Q: What does HSE06 hybrid DFT give for monoclinic AuSrO₂ (C2/m)?
A: The calculated min. direct gap is 2.92 eV and the calculated band-gap energy (incl. SOC) is 2.79 eV.

Q: What does HSE06 hybrid DFT give for rhombohedral ScBiTe₃ (R3m)?
A: The calculated min. direct gap is 1.34 eV and the calculated band-gap energy (incl. SOC) is 0.10 eV.

Task: estimate the HSE06 hybrid DFT result for orthorhombic PbGeSe₂ (Pmc2₁).
Answer: calculated min. direct gap 0.94 eV and calculated band-gap energy (incl. SOC) 0.28 eV

Task: estimate the HSE06 hybrid DFT result for CoIrSb4C6O6F26 (P1).
Answer: calculated min. direct gap 4.13 eV

Q: What does r2SCAN+rVV10 give for monoclinic InMgAgSe₃ (Cm)?
A: The calculated min. direct gap is 0.70 eV.

Task: estimate the HSE06 hybrid DFT result for Li4P2O7 (P-1).
Answer: calculated min. direct gap 7.72 eV

Q: What does r2SCAN+U give for infinite-layer CuCaO₂?
A: The calculated min. direct gap is 1.50 eV.

Q: What does HSE06 hybrid DFT give for rhombohedral InScSe₂ (R-3m)?
A: The calculated min. direct gap is 1.61 eV, the calculated band-gap energy (incl. SOC) is 0.51 eV, the density ρ is 5.15 g/cm3 and the decomposition energy ΔE_d (compound minus competing phases) is 42 meV atom⁻¹.